Sc2AgAl2 (C2/m) | r2SCAN meta-GGA | mean Sc Bader volume: 13.0 Å³ | mean Ag Bader volume: 28.1 Å³ | mean Al Bader volume: 22.2 Å³
AgTl2LiSe4 (I-4) | r2SCAN+rVV10 | mean Li Bader volume: 3.8 Å³ | mean Tl Bader volume: 26.5 Å³ | mean Ag Bader volume: 24.0 Å³ | mean Se Bader volume: 35.3 Å³
Rh5Mo4V (Pmmm) | r2SCAN meta-GGA | mean V Bader volume: 10.1 Å³ | mean Mo Bader volume: 13.4 Å³ | mean Rh Bader volume: 15.8 Å³
Ni2GeO4 (Fd-3m) | r2SCAN+U | mean Ni Bader volume: 8.3 Å³ | mean Ge Bader volume: 7.9 Å³ | mean O Bader volume: 11.4 Å³
PtPdLaCa (F-43m) | r2SCAN meta-GGA | mean Ca Bader volume: 13.3 Å³ | mean La Bader volume: 21.1 Å³ | mean Pd Bader volume: 26.7 Å³ | mean Pt Bader volume: 30.5 Å³
TiCrBr6 (C2/c) | r2SCAN+U+rVV10 | mean Cr Bader volume: 10.1 Å³ | mean Ti Bader volume: 10.2 Å³ | mean Br Bader volume: 33.6 Å³
Ba12Rh2Ag5 (C2/m) | r2SCAN meta-GGA | mean Ba Bader volume: 40.2 Å³ | mean Rh Bader volume: 40.1 Å³ | mean Ag Bader volume: 56.2 Å³
K2Cs2B10O17 (C2/c) | r2SCAN meta-GGA | mean Cs Bader volume: 37.5 Å³ | mean K Bader volume: 19.6 Å³ | mean B Bader volume: 1.5 Å³ | mean O Bader volume: 16.3 Å³
LaYRhGe (Amm2) | r2SCAN meta-GGA | mean La Bader volume: 23.7 Å³ | mean Y Bader volume: 17.2 Å³ | mean Rh Bader volume: 27.4 Å³ | mean Ge Bader volume: 27.6 Å³
AlMnNi2 (I4/mmm) | r2SCAN meta-GGA | mean Ni Bader volume: 15.3 Å³ | mean Mn Bader volume: 10.9 Å³ | mean Al Bader volume: 6.4 Å³
Ba6PtIn2 (P21/c) | r2SCAN meta-GGA | mean Ba Bader volume: 39.8 Å³ | mean Pt Bader volume: 40.9 Å³ | mean In Bader volume: 70.7 Å³
CsCaScF6 (Imma) | r2SCAN meta-GGA | mean Cs Bader volume: 42.8 Å³ | mean Ca Bader volume: 11.7 Å³ | mean Sc Bader volume: 8.0 Å³ | mean F Bader volume: 17.9 Å³
Sn2OF2 (P4_2/nmc) | r2SCAN meta-GGA | mean Sn Bader volume: 21.4 Å³ | mean O Bader volume: 14.2 Å³ | mean F Bader volume: 14.7 Å³
Os2Cs4OCl10 (Pbca) | r2SCAN+rVV10 | mean Cs Bader volume: 36.0 Å³ | mean Os Bader volume: 13.6 Å³ | mean O Bader volume: 12.0 Å³ | mean Cl Bader volume: 29.3 Å³
KSr2F6 (Immm) | r2SCAN meta-GGA | mean K Bader volume: 19.6 Å³ | mean Sr Bader volume: 16.5 Å³ | mean F Bader volume: 16.3 Å³
C9H24Al2N2 (P2/c) | r2SCAN+rVV10 | mean N Bader volume: 9.4 Å³ | mean H Bader volume: 6.9 Å³ | mean Al Bader volume: 5.0 Å³ | mean C Bader volume: 12.4 Å³
Ni4LaGe2 (I4/mcm) | r2SCAN meta-GGA | mean La Bader volume: 20.6 Å³ | mean Ni Bader volume: 12.3 Å³ | mean Ge Bader volume: 16.3 Å³
InNa3Sb2 (P2_1/c) | r2SCAN+rVV10 | mean Na Bader volume: 10.8 Å³ | mean In Bader volume: 27.5 Å³ | mean Sb Bader volume: 54.2 Å³
MoTi2Ba3O9 (C2/m) | r2SCAN+U | mean Ba Bader volume: 20.5 Å³ | mean Ti Bader volume: 7.0 Å³ | mean Mo Bader volume: 10.3 Å³ | mean O Bader volume: 12.2 Å³
BaGeTeO6 (P-31c) | r2SCAN meta-GGA | mean Ba Bader volume: 25.9 Å³ | mean Ge Bader volume: 6.2 Å³ | mean Te Bader volume: 8.7 Å³ | mean O Bader volume: 15.2 Å³
SnVSb (Fddd) | r2SCAN meta-GGA | mean V Bader volume: 12.3 Å³ | mean Sn Bader volume: 23.4 Å³ | mean Sb Bader volume: 25.2 Å³
BiAuPd6Ba2 (R-3) | r2SCAN meta-GGA | mean Ba Bader volume: 27.7 Å³ | mean Pd Bader volume: 21.2 Å³ | mean Au Bader volume: 22.9 Å³ | mean Bi Bader volume: 27.6 Å³
Ga2AgY (Cmcm) | r2SCAN meta-GGA | mean Y Bader volume: 16.2 Å³ | mean Ag Bader volume: 21.7 Å³ | mean Ga Bader volume: 19.7 Å³
Bi2Ni2Ba (C2/m) | r2SCAN meta-GGA | mean Ba Bader volume: 27.7 Å³ | mean Ni Bader volume: 16.6 Å³ | mean Bi Bader volume: 31.3 Å³
PuSrBa2O6 (P2_1/c) | r2SCAN+U | mean Ba Bader volume: 24.5 Å³ | mean Sr Bader volume: 16.1 Å³ | mean Pu Bader volume: 13.6 Å³ | mean O Bader volume: 15.5 Å³
In7Pd2Ca (I4/mmm) | r2SCAN meta-GGA | mean Ca Bader volume: 14.1 Å³ | mean Pd Bader volume: 22.2 Å³ | mean In Bader volume: 24.8 Å³
AlY2La (P4/mmm) | r2SCAN meta-GGA | mean La Bader volume: 38.0 Å³ | mean Y Bader volume: 22.8 Å³ | mean Al Bader volume: 34.0 Å³
Sr4AsCl5 (C2/m) | r2SCAN+rVV10 | mean Sr Bader volume: 19.8 Å³ | mean As Bader volume: 44.9 Å³ | mean Cl Bader volume: 34.3 Å³
CaV4O20P4 (P-1) | r2SCAN+U | mean Ca Bader volume: 12.1 Å³ | mean V Bader volume: 6.6 Å³ | mean P Bader volume: 2.7 Å³ | mean O Bader volume: 14.4 Å³
Zn2Pt2Ti3 (Cmmm) | r2SCAN meta-GGA | mean Ti Bader volume: 10.5 Å³ | mean Pt Bader volume: 21.9 Å³ | mean Zn Bader volume: 15.2 Å³
6H-perovskite Ru2DyBa3O9 | r2SCAN meta-GGA | mean Ba Bader volume: 22.8 Å³ | mean Dy Bader volume: 12.7 Å³ | mean Ru Bader volume: 9.9 Å³ | mean O Bader volume: 13.1 Å³
CuNi3Ca2P4 (P-4m2) | r2SCAN meta-GGA | mean Ca Bader volume: 12.2 Å³ | mean Ni Bader volume: 12.5 Å³ | mean Cu Bader volume: 12.5 Å³ | mean P Bader volume: 18.0 Å³